Simulation summary

DFT (PBEsol) run on Ge3 N8 Si1 Sn2 (#6) (remark: doubtful) finished: formation energy from the elements = -0.12 eV per atom
PET-MAD-S 1.6 (machine-learned potential) run on LiAgCl2 (R-3m) finished: formation energy from the elements = -1.36 eV per atom
DFT (PBEsol) run on Ga2 In2 P1 Sb3 (#8) finished: formation energy from the elements = -0.09 eV per atom
DFT (LDA) run on Mo3 Re1 S4 Se4 (#6) finished: formation energy from the elements = -0.79 eV per atom
rev-vdW-DF2 run on S1 Se3 Sn2 (#6) finished: formation energy from the elements = -0.32 eV per atom
PBE+D3(BJ) run on Hf3 S8 Ti1 (#164) finished: formation energy from the elements = -1.61 eV per atom
SevenNet-0+D3(BJ) (machine-learned potential) run on 4H-CdI2 (P63mc), sheet, 1 layer finished: formation energy from the elements = -0.83 eV per atom
AM05 run on Cs3TlPb4Br12 (Pm) finished: formation energy from the elements = -1.36 eV per atom
DFT (PBEsol) run on B3 Cs1 H3 (#225) finished: formation energy from the elements = -0.31 eV per atom
DFT (PBEsol) run on As1 Ga4 P3 (#38) finished: formation energy from the elements = -0.38 eV per atom
SevenNet-0 (machine-learned potential) run on Hg3 Li1 (#194) finished: formation energy from the elements = -0.19 eV per atom; vs measured: formation enthalpy = -113 kJ/mol
DFT (PBEsol) run on Y3BiO4Cl4, sheet finished: formation energy from the elements = -2.70 eV per atom
r²SCAN+D3(BJ) run on Br3 I5 Mg4 (#8) finished: formation energy from the elements = -1.62 eV per atom
DFT (PBE) run on Al1 Fe4 Ga1 O8 (#216) (remark: doubtful: it includes the strain energy of another functional's geometry) finished: formation energy from the elements = -1.60 eV per atom
DFT (PBEsol) run on K1 Li1 Nb1 O6 Ta1 (#216) finished: formation energy from the elements = -2.64 eV per atom
PET-OMat-S+D3(BJ) (machine-learned potential) run on Mo1 S1 Te1 (#164) finished: formation energy from the elements = -0.59 eV per atom
DFT (LDA) run on Ge1 O4 Sn1 (#71) (remark: doubtful: it includes the strain energy of another functional's geometry) finished: formation energy from the elements = -1.85 eV per atom
PET-OMat-S (machine-learned potential) run on C1 N1 Nb1 V1 (#156) finished: formation energy from the elements = -0.71 eV per atom
optB88-vdW run on Fe1 Se4 Ta1 (#8), nanosheet, layer count 1 (remark: doubtful: it includes the strain energy of another functional's geometry) finished: formation energy from the elements = -0.41 eV per atom
DFT (LDA) run on zincblende AlP finished: formation energy from the elements = -0.61 eV per atom; vs measured: formation enthalpy = -164.4 kJ/mol (cubic, 298 K)
DFT (LDA) run on As1 Fe1 Mn1 (#189) (remark: doubtful: it includes the strain energy of another functional's geometry) finished: formation energy from the elements = -0.09 eV per atom
DFT (PBEsol) run on S8 Ta3 W1, nanosheet (remark: doubtful: it includes the strain energy of another functional's geometry) finished: formation energy from the elements = -1.10 eV per atom
DFT (r2SCAN) run on Al5 As4 In3 P4 (#1) finished: formation energy from the elements = -0.55 eV per atom
PET-MAD-S 1.6 (machine-learned potential) run on InGaAsSb (Pmm2) finished: formation energy from the elements = -0.28 eV per atom
optB88-vdW run on Ba1 N2 (#15) finished: formation energy from the elements = -0.98 eV per atom; vs measured: formation enthalpy = -0.594 eV/atom
rev-vdW-DF2 run on As3 Cl3 Mn2 P2 (#157) finished: formation energy from the elements = -0.32 eV per atom
MACE-MPA-0 (machine-learned potential) run on Co1 Te2 Zn1 (#160) finished: formation energy from the elements = -0.13 eV per atom
RPBE run on InGaTe2 (R-3m) (remark: doubtful: it includes the strain energy of another functional's geometry) finished: formation energy from the elements = -0.21 eV per atom
DFT (r2SCAN) run on Cr2MoS6 (C2/m) (remark: doubtful: it includes the strain energy of another functional's geometry) finished: formation energy from the elements = -0.68 eV per atom
BLYP run on Cr1 O4 Ta1 (#109) (remark: doubtful: it includes the strain energy of another functional's geometry) finished: formation energy from the elements = -2.65 eV per atom
optB86b-vdW run on Na2 Nb1 O6 Ta1 (#83) (remark: doubtful: it includes the strain energy of another functional's geometry) finished: formation energy from the elements = -2.78 eV per atom
vdW-DF2 run on FeSi-type OsSi (remark: doubtful: it includes the strain energy of another functional's geometry) finished: formation energy from the elements = -0.03 eV per atom; vs measured: formation enthalpy = -65.2 kJ/mol, or -0.338 eV/atom (298 K)